DFT results

With DFT-LDA, we obtain for a cell of 16 MgO formula units in the NaCl structure with 5 Be substituting for Mg (single quasirandom supercell with P1 symmetry at zero stress, pseudocubic axes a, b, c from shortest to longest) (remark: the same calculation in r2SCAN+rVV10 missed its lab check) a polar soft-mode frequency ω_SM along c of 299 cm-1. Calculations on a cell of 16 MgO formula units in the NaCl structure with 8 Sr substituting for Mg (single quasirandom supercell with P1 symmetry at zero stress, pseudocubic axes a, b, c from shortest to longest) with r²SCAN+rVV10 (remark: this method missed its lab check) yield a polar soft-mode frequency ω_SM along c of 258 cm-1.